Computed values

Compound	Case	Theory	Remark	Segregation energy from a substitutional site in bulk Mo (negative if bound) [eV]
Ga solute at the Σ9(114)[11̄0] STGB in bcc Mo	Mo substitutional site, 1.3 Å off the boundary plane, 1 solute/0.84 nm²	DFT-r2SCAN	this method missed its lab check	-0.32